Computed values

Formula	Space group	Functional	E_form [eV/atom]
Sn5AsTe4	I4/mmm, no. 139	r2SCAN+rVV10	-0.20
Na3PuO4	Cmmm, no. 65	r2SCAN+U	-2.42
YAuSnTe3	Pnma, no. 62	r2SCAN+rVV10	-0.75
ordered K2.5Na0.5CeS3O12	C2/m, no. 12	r2SCAN+U	-2.29